Simulation summary

Calculations on KAuCdS₂ (potassium gold cadmium sulfide) (space group P2/c) (+1% uniaxial strain along [100]) with HSE06 hybrid DFT yield a calculated smallest valence-to-conduction band gap at the same k-point of 3.454 eV, a hole effective mass (harmonic mean over directions) of 0.925 m_0, a total energy per atom referenced to zero strain of 0.142 meV atom⁻¹ and a σ_uniaxial (tensile > 0) of 0.232 GPa.

With r2SCAN meta-GGA, we obtain for LaCuO₃ (lanthanum copper oxide) (space group R3̄c) (-3% uniaxial strain along [0001]) a calculated E_gap of 0.00 eV.

With PET-OMat-S (machine-learned potential), we obtain for Sc₅YGaN₇ (scandium yttrium gallium nitride) (space group R3m) a min. optical phonon freq. at Γ (imag. as negative) of 65.67 cm^-1.

Calculations on TaReTe4 (space group Amm2) with rev-vdW-DF2 yield a calculated density of 9.318 g/cm³ and a mean NN distance of 2.752 Å.

With vdW-DF, we obtain for NbRu4Al3 (space group I4/mmm) a density of states within about 0.4 eV of the Fermi energy of 0.520 states/eV per atom.

With mBEEF, we obtain for barium vanadium sulfide (BaVS₃) (space group Pm3̄m) (at 6 GPa) (remark: doubtful) a magnetic moment per atom of 0.20 Bohr magnetons per atom.

Calculations on the Ti-W-Al compound TiWAl₆ (space group C2/m) (+0.5% uniaxial strain along [100]) with DFT (PBEsol) yield an average volume per atom of 15.1 Å³ per atom.

Calculations on Pt₃NiTe₈ (platinum nickel telluride) (space group R3̄m) (on the lattice of Pt3NiSe8) with rev-vdW-DF2 yield a density of states within about 0.4 eV of the Fermi energy of 0.475 states/eV per atom.

Calculations on BaMoS₄ (barium molybdenum sulfide) (space group I4₁/a) (+1.6% biaxial strain in the (001) plane) with HSE06 hybrid DFT yield an average volume per atom of 29.0 Å³ per atom.

Calculations on MgNa2SnS4 (space group I-4) with r2SCAN meta-GGA yield a calculated E_gap of 2.94 eV.

Calculations on VZrPt2S8 (space group P3m1) with HSE06+D3(BJ) yield a largest local magnetic moment (spin contribution) of 1.251 μ_B.

With SevenNet-0 (machine-learned potential), we obtain for the Ca-Cu-Zn compound Ca₂Cu₃Zn (space group R3̄m) a ΔEf of -0.16 eV atom⁻¹.

Calculations on Hf₃PtSe₈ (hafnium platinum selenide) (space group P1) (P1 order) with BEEF-vdW (remark: doubtful: it includes the strain energy of another functional's geometry) yield a ΔEf of -1.01 eV atom⁻¹.

Calculations on the Mg-Cd-Cu-Ga compound MgCdCu₃Ga (space group P6₃mc) with HSE06 hybrid DFT yield a calculated E_gap of 0.00 eV.

Calculations on Fe₆InSb (iron indium antimonide) (space group P4/mmm) (+3.6% biaxial strain in the (001) plane, other dimensions held) with r2SCAN meta-GGA yield a calculated E_gap of 0.00 eV.

With mBEEF, we obtain for the Co-Cu compound Co₂Cu₇ (space group P3̄1m) a density of states within about 0.2 eV of the Fermi energy of 0.513 states/eV per atom, a spin polarisation of the electronic states near the Fermi level of -42.69 % and a largest local magnetic moment (spin contribution) of 1.763 μ_B.

Calculations on BaYCu2Pb2 (space group P-3m1) with PET-MAD-S 1.6 (machine-learned potential) yield an average volume per atom of 26.3 Å³ per atom.

Calculations on Mn₂AlSi (manganese aluminum silicide) (space group I4/mmm) (spins alternating (001) planes) with r2SCAN meta-GGA yield an average volume per atom of 12.9 Å³ per atom.

With HSE06 hybrid DFT, we obtain for Al₂PSb (space group Ama2) an average volume per atom of 24.6 Å³ per atom.

Calculations on B6Sb (space group R-3m) (on the lattice of B6As) with DFT (PBEsol) yield a mean NN distance of 1.748 Å and a Sb-site bond length averaged over the 3 nearest neighbours of 2.055 Å.

With HSE06 hybrid DFT, we obtain for Mg₂Cr₂O₇ (magnesium chromium oxide) (space group C2/m) (spins up-up-down) a magnetic moment per atom of 0.06 Bohr magnetons per atom.

With r2SCAN meta-GGA, we obtain for D03 triiron aluminide (-1% biaxial strain in the (111) plane) a calculated E_gap of 0.00 eV. Experiment gives unstrained Fe3Al (Fm-3m) a band gap of 0 eV (metallic, no gap).

With BEEF-vdW, we obtain for SrCo₃V₄O₁₂ (strontium cobalt vanadium oxide) (space group Im3̄) (on the lattice of CaCo3V4O12) a magnetic moment per atom of 0.41 Bohr magnetons per atom.

Calculations on the V-Co compound V₃Co (space group Pm3̄n) (+3% uniaxial strain along [110]) with HSE06 hybrid DFT (remark: doubtful: the average over energy may be far from the value at the Fermi level itself, and can even change the other way) yield a density of states within about 0.2 eV of the Fermi energy of 0.354 states/eV per atom.